DFT results

When interstitial Ag (charge +1; 0.5 Å into the amorphous In3GaZn2O8 from the interface; nearest its centre are Ag at 0.0 Å, O at 2.2 Å and O at 2.2 Å) in a stack of amorphous HfO2 on an amorphous In3GaZn2O8 substrate is calculated with PBEsol on HSE06 geometries (remark: atoms' shifts narrowly missed their lab check; one small model of the interface; includes a wider rearrangement of the stack; atoms move off their sites), the defect-induced initial-state Zn 2p core-level shift for one atom 2.7 Å from the defect center is 0.14 eV, the defect-induced initial-state O 1s core-level shift for one atom 2.9 Å from the defect center is 0.52 eV, the initial-state contribution to the defect-induced O 1s binding-energy shift ΔEB of an individual atom 3.1 Å from the defect center (algebraically lower of 2 distinct shifts at that distance) is -0.01 eV, the initial-state O 1s BE shift due to the defect for the atom with the higher of 2 distinct values 3.1 Å from its center is 0.10 eV, the initial-state contribution to the defect-induced Hf 4f binding-energy shift ΔEB of an individual atom 3.1 Å from the defect center (algebraically lower of 2 distinct shifts at that distance) is 0.01 eV and the initial-state Hf 4f BE shift due to the defect for the atom with the higher of 2 distinct values 3.1 Å from its center is 0.18 eV.